Calculated properties

At the HSEsol level, In2GaNSb2 (P3m1) (+3% biaxial strain in the (11-20) plane) shows a DOS within ~0.2 eV of EF of 0.141 states/eV per atom.
According to r²SCAN+SOC, Y3LuCo4 (Cm) (at 2.5 GPa) has a DOS within ~0.2 eV of EF of 0.886 states/eV per atom.
According to r²SCAN+D3(BJ)-ATM, LaTi2Zn (P4/mmm) (on the lattice of LaSc2Zn) (remark: doubtful) has a DOS within ~0.2 eV of EF of 1.323 states/eV per atom.
At the rVV10 level, hexagonal titanium cobalt germanide TiCoGe (P-62m) (remark: doubtful: the average over energy may be far from the value at the Fermi level itself, and can even change the other way) shows a DOS within ~0.2 eV of EF of 0.837 states/eV per atom.
At the DFT-r2SCAN level, monoclinic Al4N2PSb (Pm) (uniaxial strain ε = +0.5% along [001]) shows a DOS within ~0.2 eV of EF of 0.105 states/eV per atom, an E_strain of 0.155 meV atom⁻¹ and a σ_uniaxial (tensile > 0) of 0.656 GPa.
At the r²SCAN+SOC level, cubic intermetallic PtIn2 (Fm-3m) (uniaxial strain ε = +1.5% along [110]) shows a DOS within ~0.2 eV of EF of 0.371 states/eV per atom, a ⟨vF⟩ of 11.29 10⁵ m/s, an E_strain of 1.385 meV atom⁻¹ and a σ_uniaxial (tensile > 0) of 1.371 GPa.
At the DFT-HSE06 level, hexagonal vanadium cobalt germanide VCoGe (P63/mmc) (-2.4% (0001) biaxial strain, out-of-plane dimension fixed) (remark: doubtful: the average over energy may be far from the value at the Fermi level itself, and can even change the other way) shows a DOS within ~0.2 eV of EF of 0.696 states/eV per atom.
At the DFT-PBEsol level, rhombohedral AsSeTlZn (R3m) shows a DOS within ~0.2 eV of EF of 0.033 states/eV per atom, a G_VRH of 21.91 GPa, a VRH-averaged elastic modulus E of 57.66 GPa, an elastic stiffness constant C11 of 87.20 GPa, an elastic stiffness constant C12 of 38.17 GPa and an elastic stiffness constant C13 of 31.46 GPa.
At the LDA (VWN) level, cubic intermetallic ZrCu4Sn (F-43m) shows a DOS within ~0.2 eV of EF of 0.908 states/eV per atom.
At the r²SCAN+SOC level, rhombohedral intermetallic BaAu2Sn (R-3m) shows a DOS within ~0.2 eV of EF of 0.400 states/eV per atom and a ⟨vF⟩ of 7.673 10⁵ m/s.
According to DFT-PBEsol, orthorhombic In4NSb3 (Amm2) has a DOS within ~0.2 eV of EF of 0.306 states/eV per atom.
According to DFT-PBEsol, GaAsSiO (P4/nmm) has a DOS within ~0.2 eV of EF of 0.296 states/eV per atom.
According to DFT-r2SCAN, cubic intermetallic MoFeCoPb (F-43m) (keeping the CrFeCoPb lattice) has a DOS within ~0.2 eV of EF of 0.795 states/eV per atom, a ⟨vF⟩ of 2.146 10⁵ m/s, a spin polarization P close to the Fermi level of 80.07 % and a max. atomic spin moment ms of 1.599 Bohr magnetons.
At the HISS level, rhombohedral intermetallic Pt3Au5 (R-3m) (remark: doubtful) shows a DOS within ~0.2 eV of EF of 0.303 states/eV per atom.
At the DFT-PBEsol level, Al4Sn (I4/m) shows a DOS within ~0.2 eV of EF of 0.433 states/eV per atom.
According to DFT (LDA), D022 VNi3 (I4/mmm) (+0.75% biaxial strain in the (001) plane) has a DOS within ~0.2 eV of EF of 0.672 states/eV per atom and a ⟨vF⟩ of 2.693 10⁵ m/s.